Computed values

With r²SCAN+rVV10, we obtain for monoclinic ZrVO4 (P2/c, #13) a heaviest principal electron mass of 3.51 m_0 and a largest principal effective mass of holes of 3.60 m_0. With r²SCAN+rVV10, we obtain for monoclinic Li2NbOF5 (Cm, #8) (remark: or more) a heaviest principal electron mass of 50 m_0.